* Pt₄Cu₁₅Au (space group P4/mmm): r²SCAN n(Pt 5d) per atom summed over filled states 9.3, occupied Pt 5d band center relative to the Fermi level -3.16 eV, n(Cu 3d) per atom summed over filled states 9.8, occupied Cu 3d band center relative to the Fermi level -2.52 eV, n(Au 5d) per atom summed over filled states 9.7, occupied Au 5d band center relative to the Fermi level -5.17 eV